Calculations on an O atom (bonded to 2 In and 1 Ga; 3.97 Å from the defect) at interstitial H (charge +1; as a hydroxyl; nearest metals Zn at 2.4 Å, Zn at 2.5 Å, In at 2.7 Å, Ga at 2.7 Å and Zn at 2.8 Å) in a-InGaZnO4 obtained at a quenching rate of 3 K ps⁻¹ with LAK on r2SCAN geometries (remark: such values missed their lab check; a learned potential made the glass; includes a lasting rearrangement of the glass) yield a C_Q(¹⁷O) of 4.90 MHz.